DFT results

Task: estimate the r2SCAN meta-GGA result for ScMgIrSn in F4̄3m.
Answer: G 42.0 GPa, modulus of elasticity in tension 114 GPa, Poisson ratio 0.35, mass density 8.94 g cm⁻³, bulk modulus under hydrostatic loading 128 GPa and universal anisotropy 7.5